DFT results

According to LAK, Al replacing N in the TiN(001)/m-HfO2(010)/TiN(001) MIM stack (2.4 Å from the electrode's outer plane at interface 1, at a site bonded to 5 Ti, 9.4×10¹³ per cm²) (remark: one site in one model; the defect moves or rebonds away from this site; only its sign was checked against measurements) has a shift of the electron barrier (positive if the effective work function rises) of 0.18 eV.